First-principles data

| compound | case | method | remark | ¹³⁹La Fermi contact hyperfine coupling [MHz] | anisotropic HF constant b of ¹³⁹La (defined by A∥ = a + 2b) [MHz] |
|---|---|---|---|---|---|
| A-La2O3 | H interstitial defect neighboring a N substitutional on O (H_i–N_O), charge -1, spin 1/2, on the O site with 6 La at a mean 2.73 Å, about C3v symmetry, nucleus: La with 7 O at 2.36 to 2.82 Å, 4.23 Å from the atom with the most spin, mean of 3 alike | PBEsol on HSE06 geometries | hardly checked against measurements for such a metal; this charge is never the stable one; the orbital term is left out, and may be large; the isotropic part lacks core polarization | -2.33 | 2.46 |